Computed values

Formula, Symmetry, Case, Method, Density of states within about 0.4 eV of the Fermi energy [states/eV per atom]
Ir5Ru7, "P3m1, trigonal", "Pd_Ru (site 3 of 7), dopant: Pd, 14.3%", DFT-LDA, 0.930